Q: What does DFT (PBE) give for cubic K₇NaO₄ (#215) (remark: doubtful: the cell and its end members may not have kept one structure)?
A: The formation energy referenced to the Fm3̄m phases of Na₂O and K₂O is 25.55 meV per atom.